First-principles data

Within r2SCAN-D4/SMD//B3LYP-D4, the aqueous cleavage of the Ge-Si bond of GeH2(SiH3)-SiH3 (a cluster model of SiGe) by HF2⁻ (3 further explicit waters, etchant at 1 mol/L, direct path with no adduct) (remark: this method missed its lab check; ωB97M-V's barriers for Ge and SiGe are far above those from measured etch rates) is found to have a Gibbs energy barrier at 25 °C (largest rise from the reactants or any minimum reached first) of 157.7 kJ/mol and a log10 of the Eyring rate per bond in s⁻¹ (25 °C, 1 mol/L of etchant) of -14.8.

Within LC-ωPBE-D3(BJ)/SMD//B3LYP-D4, the aqueous oxidation of the Si-Si bond of Si(SiH3)(CH3)(OH)-SiH3 (a cluster model of silicon with carbon) by HO2⁻ (microsolvated by 3 additional H2O, c(etchant) = 1 mol/L, oxidation in multiple steps) (remark: this method missed its lab check) is found to have a Gibbs energy barrier at 25 °C (largest rise from the reactants or any minimum reached first) of 56.9 kJ/mol and a log10 of the Eyring rate per bond in s⁻¹ (25 °C, 1 mol/L of etchant) of 2.8.

aqueous Si–O bond cleavage in the low-k SiCOH model cluster Si(OSiH3)2(CH3)–OSiH3 by H2O with the assistance of ethylenediamine (associative attack at 1 molar etchant, with 3 more water molecules included explicitly) was studied in ωB97M-V/SMD//B3LYP-D4 (remark: this method missed its lab check), where its Gibbs energy barrier at 25 °C (largest rise from the reactants or any minimum reached first) equals 62.8 kJ/mol, its log10 of the Eyring rate per bond in s⁻¹ (25 °C, 1 mol/L of etchant) equals 1.8 and its log10 of the second-order Eyring rate constant per bond in L mol⁻¹ s⁻¹ (25 °C, dilute limit) equals 1.8.

Within r2SCAN-D4/SMD//B3LYP-D4, acid hydrolysis of the Si–N bond in the silicon nitride cluster model Si(NH2)F2-NH2 by H3O⁺ in aqueous solution (microsolvated by 3 additional waters, etchant at 1 mol L⁻¹, second alternative to the lowest-energy path found, associative mechanism) (remark: this method missed its lab check; ωB97M-V's Si-N barriers are far below those from measured etch rates) is found to have a Gibbs energy barrier at 25 °C (largest rise from the reactants or any minimum reached first) of 70.8 kJ/mol.